Simulation summary

- orthorhombic ordered Mg$_{0.25}$Zn$_{0.75}$O [Amm2]: CHGNet 0.3.0 (machine-learned potential) atomic volume 12.9 Å3/atom
- Mn3Sn [P63/mmc], (0001) surface, 6.5 Å film: LDA electron work function 4.23 eV
- Ta3NbW2C6 [P-62m]: PET-OMat-S (machine-learned potential) transverse wave speed c$_T$ in a polycrystalline solid 3.568 km s⁻¹, Debye temperature Θ$_D$ from the average sound velocity 527.5 K
- tetragonal As2 Mg2 P4 Zn1 [P-42m]: LDA density of states within about 0.4 eV of the Fermi energy 0.265 states/eV per atom